[HSEsol] Mo2W2SSe7 (P3m1, no. 156), Fe on the W site (site 2 of 2), 1 of 6 replaced: net spin moment of the cell = 2 μB, largest spin moment on one atom = 3.129 μB
[r²SCAN] NiSc7I12 (R-3, no. 148), neutral I antisite on the Sc site (6-fold site), supercell of 40 atoms: net spin moment of the cell = 2 μB, largest spin moment on one atom = 0.111 μB
[r²SCAN] InGaAl2O6 (R-3), Ti substituting for In, 1 in 4: net spin moment of the cell = 1 μB, largest spin moment on one atom = 0.782 μB
[GGA-PBEsol] ZrPbO3 (Pbam, no. 55), Ag on the Pb site (8-fold site), 1 of 8 replaced (remark: doubtful): net spin moment of the cell = 0.486 μB, largest spin moment on one atom = 0.110 μB